Calculated properties

| Crystal | Space group | Theory | Result |
|---|---|---|---|
| Ru5PdAl6 | Immm | DFT-r2SCAN | ε1 at 633 nm 1.2; imaginary part of the dielectric function at 633 nm 7.2 |
| rhombohedral ScCu4ZnGa2 | R-3m | DFT-r2SCAN | scandium 3d occupation number per atom 2.0; Sc 3d-band center vs. EF (occupied states) -2.04 eV; copper 3d occupation number per atom 9.7; Cu 3d-band center vs. EF (occupied states) -3.48 eV; zinc 3d occupation number per atom 10; Zn 3d-band center vs. EF (occupied states) -7.81 eV |
| Rb2RhSe2 | Immm | r2SCAN+rVV10 | ΔEf -0.91 eV atom⁻¹ |
| cubic ScTaFe2 | Fm-3m | DFT-r2SCAN | CIE 1976 lightness 77; a* 1; CIE 1976 b* coordinate -1; C* 1 |
| tetragonal CaMg6NiO8 | P4/mmm | r2SCAN+U | elastic constant C11 294 GPa; elastic constant C12 85.0 GPa; elastic constant C13 91.2 GPa; elastic constant C33 306 GPa; elastic constant C44 128 GPa; elastic constant C66 124 GPa |
| β-SrNH | - | r2SCAN shifted to the HSE06 gap | real part of the refractive index for E ∥ a at 589 nm 2.03; refractive index n along [010] at λ = 589 nm 2.11; real part of the refractive index for E ∥ c at 589 nm 2.11 |
| CrMnFeSb | F-43m | DFT-r2SCAN | elastic constant C11 133 GPa; elastic constant C12 89.9 GPa; elastic constant C44 90.7 GPa |
| orthorhombic Co2O3 | Pbcn | r2SCAN+U | mean Bader atomic volume of cobalt 7.2 Å^3; mean Bader atomic volume of oxygen 8.9 Å^3 |
| TaWMo | P3m1 | DFT-r2SCAN | Im ε_inter at ħω = 3 eV 22; Im ε_inter at ħω = 5 eV 19 |
| triclinic C16H10AgClN4O6 | P-1 | r2SCAN+SOC | magnitude of the valence-band spin splitting 0.00 meV; k-linear spin-splitting coefficient of the valence band 0.00 eV Å; CB spin splitting 0.00 meV; spin-splitting parameter α of the conduction band 0.00 eV Å |
| monoclinic Sr4AsBr5 | C2/m | r2SCAN+rVV10 | CBM effective mass 0.51 m0 |
| tetragonal ScZr2Fe3 | P4/mmm | DFT-r2SCAN | mean atoms-in-molecules (AIM) charge on Sc 1.39 e; mean atoms-in-molecules (AIM) charge on Zr 1.18 e; mean atoms-in-molecules (AIM) charge on Fe -1.25 e |